First-principles data

## C40 TaSi2(0001) with a flat, clean surface, (1×1) slab
DFT-r2SCAN results
first-to-second-layer spacing relaxation, Δd12 (contraction negative): 1.2 %